Within HSE06 ΔSCF on r²SCAN+rVV10 geometries, an F atom (bonded to B, and to Al of the surface; one of 2 alike) of intact adsorbed BF3 on bare AlN(10-10) (coverage 1.08 per nm²) (remark: not checked against measurements; at best metastable, as a reacted form is lower; a bond of the surface opens) is found to have a F 1s BE shift (reference: F attached to B in BF$_3$ vapor) of -2.92 eV.

Within ωB97M-V/SMD//B3LYP-D4, the aqueous cleavage of the Si-O bond of Si(OH)3-OAl(OH)3⁻ (a cluster model of a silicate of Al) by water (helped by H3PO4) (1 M etchant, 3 more waters treated explicitly, associative channel, distinct from the lowest-lying path found) (remark: this method missed its lab check; the metal has fewer neighbors than in many solids, so may react far more easily than its film; the metal may hold too few waters; forms with a further bridge, which can be much lower, were left out) is found to have a largest free energy barrier at 25 °C measured from the reactants or any preceding minimum of 76.1 kJ mol⁻¹.

An O atom (neighbours Ga at 1.85 Å (which has 4 O), Zn at 1.93 Å (4 O), In at 2.17 Å (6 O); 3.27 Å from the defect) at an O vacancy (charge 0; the missing O was bonded to 1 Ga and 2 Zn; nearest metals Ga at 1.6 Å, Zn at 1.7 Å, Zn at 2.1 Å, Zn at 2.9 Å and Ga at 3.0 Å) in a-InGaZnO$_4$ at a low density of 5.24 g/cm³ was studied in LAK with a full core hole on r²SCAN geometries (remark: such values missed their lab check; a learned potential made the glass; includes a lasting rearrangement of the glass), where its ΔE$_{onset}$ (O K-edge XAS, relative to the same atom without the defect) equals 0.42 eV and its O K-edge NEXAFS centroid shift referenced to the same atom without the defect equals 0.13 eV.

the gas-phase protolysis Mo((CH3)3CN)2(N(CH3)2)2 + CH3CH(CH3)OH → Mo(CH3CH(CH3)O)((CH3)3CN)2(N(CH3)2) + HN(CH3)2 was studied in PBE0-D3(BJ)//ωB97X-D3(BJ) (remark: the same calculation in ωB97M-V missed its lab check on transition metals' reaction enthalpies), where its heat of reaction ΔH at 298 K equals -30.7 kJ mol⁻¹.

Within r2SCAN, Zn substituting for Si in zincblende Si$_{0.5}$Ge$_{0.5}$ (atomically ordered alloy, net magnetization 2 μB/cell (q = 0), 1 μB/cell (q = -1)) (remark: the spin is unsure; depends on the cell's size; such energies were too low in their lab check) is found to have a Franck-Condon photoionization energy for electron release from charge -1 of 0.68 eV and a vertical PL energy, valence band hole captured by the defect at q = -1 of 0.09 eV.

Within LDA, Sc:ZrO$_2$ in the antipolar Pbca phase, 12.5 cation% Sc, with compensating V_O on 3.12% of O sites (in-plane cell vectors of the polar phase's (111) plane scaled by 0% biaxial strain, own orientation of lowest energy, one special quasi-random Zr$_{28}$Sc$_4$O$_{62}$ cell) (remark: not checked against measurements) is found to have a theoretical E$_{gap}$ (counting any defect levels) of 3.64 eV.

Within r²SCAN on r²SCAN+rVV10 geometries, the reaction Te-O + NH3 → Te-NH2 + H-O of one molecule with one Te-O bond in TeO$_2$ in non-crystalline form (at one 1.84 Å bond picked for a low transition state, with the attacked Te bonded to 4 O, and the leaving O to 1 Te) (remark: the same calculation in r2SCAN+rVV10 missed its lab check on reaction energies; a learned potential made the glass; the attacked bond doesn't fully break) is found to have a reaction energy relative to the gas-phase molecule and the pristine glass (negative = exothermic) of 0.71 eV.

Within r²SCAN ΔSCF on HSE06 geometries, an O atom (bonded to 3 Al at 1.78 to 1.80 Å; 2.3 Å from the defect's centre; 2.8 Å into the amorphous Al2O3 from the interface) at an O vacancy (charge +1; spin moment 1 μB; 2.6 Å into the amorphous Al2O3 from the interface) in a stack of amorphous Al$_2$O$_3$ film on amorphous SiO$_2$ (remark: atoms' shifts narrowly missed their lab check; one small model of the interface; the mean of any spin-split line; not converged with the cell's size) is found to have a ΔE$_B$(O 1s) referenced to the average line position inside the a-Al$_2$O$_3$ layer without the defect of 1.32 eV.

Pd_3 cluster on the bare buckled-dimer Si(100) surface in its p(2×2) cell (without surface reaction) was studied in rev-vdW-DF2 (remark: the same calculation in r2SCAN+rVV10 missed its lab check; may include a change of the surface itself; an atom lies within the surface; rests on an intact structure that is metastable against reacting with the surface; the flat form isn't level), where its E(heaped or upright) − E(flat-lying) equals 0.69 eV.

Within LDA, a (110) superlattice of perovskite BaTiO3 and BaZrO3 (2 and 2 cation planes in turn, stress-free, space group Pma2, pseudocubic axes a ≤ b, single domain at 0 K and fixed strain) (remark: the same calculation in r2SCAN+rVV10 missed its lab check; the cell is polar, so this may be a frozen ferroelectric's response) is found to have a finite-field dielectric constant along the stacking direction between ±1 MV/cm of 74.3, an induced polarization P$_{ind}$ (1 MV/cm, E ⊥ layers) of 6.49 μC cm⁻² and an out-of-plane ESD at 1 MV/cm of 3.21 J/cm³.

Within rev-vdW-DF2, the transition state for diffusion of N into the Al-terminated Al3Ti(110) surface (1.4 N atoms/nm², between its most stable site up to 2.15 Å deep and that 2.15 to 5 Å deep) is found to have a Δr$_{max}$ (host atoms) of 0.22 Å and a host-lattice strain energy of 0.58 eV.

Within r²SCAN molecular dynamics, the Ga PKA in ordered In$_{0.5}$Ga$_{0.5}$As (CuAu-ordered zinc-blende lattice, recoiling atom coordinated by 4 As, 144-atom supercell at 0 K, launched along [0.79 -1 -0.08] (30° from the nearest bonded neighbour), 0.6 Å impact parameter on the Ga atom 4.1 Å ahead) (remark: not checked against measurements; from the kinematics of one head-on collision with a free atom) is found to have a threshold H ion energy for any lasting displacement damage of 222 eV, a threshold He ion energy for any lasting displacement damage of 60.9 eV, a threshold B ion energy for any lasting displacement damage of 26.9 eV, a threshold F ion energy for any lasting displacement damage of 18.6 eV, a threshold Ar ion energy for any lasting displacement damage of 13.5 eV and a threshold As ion energy for any lasting displacement damage of 12.5 eV.

the gas-phase protolysis MoO(NH2)3Cl + NH3 → MoO(NH2)4 + HCl was studied in collision-limit rate theory on CCSD(T)//ωB97X-D3(BJ) (remark: the same calculation in ωB97M-V missed its lab check on rates; no saddle was found, and the real rate may be far lower), where its log10 of the upper-bound bimolecular rate constant in cm³/(molecule·s) at 100 °C (high-pressure limit) equals -23.1, its log10 of the upper-bound bimolecular rate constant in cm³/(molecule·s) at 200 °C (high-pressure limit) equals -20.2, its log10 of the upper-bound bimolecular rate constant in cm³/(molecule·s) at 300 °C (high-pressure limit) equals -18.2 and its log10 of the upper-bound bimolecular rate constant in cm³/(molecule·s) at 400 °C (high-pressure limit) equals -16.8.

The reaction AsH3(g) → AsH2* + H* (dissociative adsorption; AsH2 goes to the Ga atom and H to the As atom) at two bonded surface atoms (bare Ga and bare As) on clean GaAs(110) with its in-plane lattice constants changed by −1.5% (1.31 nm² surface cell) was studied in r²SCAN+rVV10, where its zero-point vibrational contribution to the activation energy out of the adsorbed precursor state equals -0.10 eV, its zero-point energy correction to the transition-state energy relative to the separated reactants equals -0.04 eV, its zero-point correction to E$_{ads}$ before reaction equals 0.06 eV and its ΔE$_{ZPE}$ of the product state, referenced to the separated reactants equals 0.02 eV.

A Si atom (in C4H13N2Si; bonded to H and 2 N, and to O of the surface) of reacted SiH(NMe2)3 (split into C4H13N2Si (on Hf and O) and C2H6N (on Hf)) on clean m-HfO$_2$(001) (at a coverage of 0.95/nm²) was studied in PBEsol ΔSCF on r²SCAN+rVV10 geometries (remark: its lab check passed, but had no case like this; the surface is metastable, as it has a lower form; other products may be lower), where its binding energy E$_b$ of the silicon 2p3/2 level with respect to the vacuum level of the surface without adsorbates (calibrated to one measured line) equals 106.65 eV.

Within ωB97M-V/SMD//B3LYP-D4, the aqueous cleavage of the Si-N bond of Si(NHSiH3)2(NH2)-NHSiH3 (a cluster model of silicon nitride) by F⁻ with NH4⁺ (3 further explicit waters, etchant at 1 mol/L, its parts already together, an alternative to the lowest path found, associative path) (remark: this method missed its lab check; ωB97M-V's Si-N barriers are far below those from measured etch rates) is found to have a largest free energy barrier at 25 °C measured from the reactants or any preceding minimum of 59.1 kJ mol⁻¹.

the WOF$_4$ + CH$_3$CH$_2$OH → WO(CH$_3$CH$_2$O)F$_3$ + HF TS (protolysis, gas phase) (singlet-state reaction) was studied in ωB97X-D3(BJ), where its r_H–F (forming bond) equals 1.17 Å and its MBO(H···F) for the bond being formed equals 0.47.

a Ge vacancy near the interface in a HfO$_2$/SiO$_2$/Si$_{0.75}$Ge$_{0.25}$(001) stack, Si$_{0.75}$Ge$_{0.25}$ strained to Si (depth 7.3 Å into Si$_{0.75}$Ge$_{0.25}$ from interface 4 (bottom Si$_{0.75}$Ge$_{0.25}$(001)/SiO$_2$ interface), bonded to 1 Ge and 3 Si) was studied in HSE06 (remark: one site in one model; the defect moves or rebonds away from this site), where its total spin magnetic moment (q = -1) equals 1 μB, its shortest Si···Si separation across the vacancy, charge state -1 equals 2.41 Å and its Hirshfeld spin on the main spin-bearing atom, Ge, q = -1 equals 0.36 μB.

Within transition-state theory on RPBE with r²SCAN+rVV10's prefactor, an individual Mo adatom on Al(111) at +1.5% (tensile) in-plane biaxial strain (remark: not checked against measurements; functionals disagree on its spin) is found to have a k$_{hop}$ per path along the easiest direction (T = 25 °C) of 200000 s⁻¹, a k$_{hop}$ per path along the easiest direction (T = 100 °C) of 5.8e+06 s⁻¹, a k$_{hop}$ per path along the easiest direction (T = 250 °C) of 2.6e+08 s⁻¹ and a k$_{hop}$ per path along the easiest direction (T = 400 °C) of 2.2e+09 s⁻¹.

Within HSE06 on r²SCAN geometries, a Zn atom (neighbours O at 1.99, 2.02 and 2.06 Å; H at 1.61 Å; nearest metal Zn at 2.69 Å; 1.61 Å from the defect) at an O vacancy holding one H (charge -1; as H on metal; the missing O was bonded to 2 In and 2 Zn; nearest metals In at 1.4 Å, In at 2.3 Å, Zn at 2.4 Å, Zn at 3.1 Å and Zn at 3.1 Å) in amorphous multicomponent oxide with In, Ga and Zn cations in a mole ratio of 2:1:3 (remark: such values missed their lab check; a learned potential made the glass; it may ionize in a larger cell; metals trap two of the electrons, and in HSE06 such forms are almost never as stable as charge +1) is found to have a ⁶⁷Zn quadrupolar coupling constant C_Q of -21.0 MHz and a quadrupolar asymmetry of 0.72.

W on Hf's site next to a vacancy of O in HfZrO4 (Pc) (polar orthorhombic phase, Hf and Zr in alternate (001) planes, charge 0, spin 1, on the O site with 2 Hf and 2 Zr at a mean 2.19 Å, about C1 symmetry, nucleus: Zr with 7 O at 2.04 to 2.29 Å, 3.46 Å from the atom with the most spin) was studied in DD-PBE0 on HSE06 geometries (remark: not checked against measurements), where its e²qQ/h (⁹¹Zr) equals -20.7 MHz.

Within r²SCAN+rVV10, a C atom (in C5HF6O2; bonded to H and 2 C) of reacted hexafluoroacetylacetone (enol) (split into C5HF6O2 (on Zn) and H (on O)) on hydroxylated wurtzite ZnO(10$\bar{1}$0) bearing terminal OH, bridging OH and H$_2$O at 3.0, 3.0 and 3.0 per nm² respectively (at a coverage of 0.75/nm²) (remark: other products may be lower) is found to have a C–H bond length of 1.08 Å, a minimum C–C bond length of 1.39 Å, a max. C-C bond distance of 1.40 Å and a vertical distance above the highest heavy atom of the adsorbate-free surface of 2.1 Å.

A Ga atom (bonded to 4 O; 3.79 Å from the defect) at interstitial H (charge +1; as a hydroxyl; nearest metals Ga at 2.4 Å, Ga at 2.5 Å, Ga at 2.9 Å, Ga at 3.1 Å and Zn at 3.3 Å) in amorphous GaZnO_x (Ga/Zn = 5/1) was studied in r2SCAN (remark: such values missed their lab check; a learned potential made the glass), where its ⁷¹Ga quadrupolar coupling constant C_Q equals 31.6 MHz and its quadrupolar asymmetry equals 0.58.

Within RPBE//rev-vdW-DF2, N$_2$H$_4$ on acac-precovered Mo(321) (1.8 acac/nm²) (1.67 nm² cell, acac: acetylacetonate) (remark: the same calculation in rev-vdW-DF2 missed its lab check on clean surfaces; the layer has a lower arrangement that the search missed) is found to have an adsorption energy (negative values indicate binding) of -0.87 eV.